Calculated properties

r2SCAN+rVV10//rev-vdW-DF2 predicts that CH$_{3}$CHCHN(CH$_{3}$)CH$_{3}$ surface species on a Ni$_{2}$Al$_{3}$(10$\bar{1}$1) slab with aluminum termination (remark: the same calculation in rev-vdW-DF2 missed its lab check on binding energies) has a ΔG of adsorption at 200 °C and a pressure of 10 Pa, harmonic adsorbate model of -0.86 eV, a ΔG of adsorption at 300 °C and a pressure of 10 Pa, harmonic adsorbate model of -0.54 eV and a ΔG of adsorption at 400 °C and a pressure of 10 Pa, harmonic adsorbate model of -0.24 eV.
r2SCAN+rVV10//rev-vdW-DF2 predicts that Al(N(CH3)2)Cl2 adsorbed on Al/Cu-terminated θ-CuAl2(101) (remark: the same calculation in rev-vdW-DF2 missed its lab check on binding energies) has a ΔG of adsorption at 200 °C and a pressure of 10 Pa, harmonic adsorbate model of -1.03 eV, a ΔG of adsorption at 300 °C and a pressure of 10 Pa, harmonic adsorbate model of -0.75 eV and a ΔG of adsorption at 400 °C and a pressure of 10 Pa, harmonic adsorbate model of -0.48 eV.